Q: What does MACE-MPA-0 (machine-learned potential) give for monoclinic Ge2HfO8Zr (Pm)?
A: The energy of formation is -2.6 eV/atom.

Task: estimate the MACE-MPA-0 (machine-learned potential) result for rhombohedral BaNi2Sb2Ti (R3m).
Answer: energy of formation -0.6 eV/atom